r²SCAN run on orthorhombic SrLaAu2Ge2 (#44) finished: compression modulus = 71 GPa
r²SCAN run on rhombohedral La2NiAl6Si4 (#166) finished: compression modulus = 86 GPa
r²SCAN run on hexagonal Co2Al5 (#194) finished: compression modulus = 139 GPa
r2SCAN+rVV10 run on Sc2ZrTe4 (C2/m) finished: compression modulus = 55 GPa
r²SCAN run on SrIr2B2 (Fddd) finished: compression modulus = 178 GPa
r²SCAN run on tetragonal Sc4RhIr3 (#139) finished: compression modulus = 173 GPa
r²SCAN run on tetragonal Sc6InBi (#123) finished: compression modulus = 64 GPa
r²SCAN run on Li2CrO4 (R-3) finished: compression modulus = 50 GPa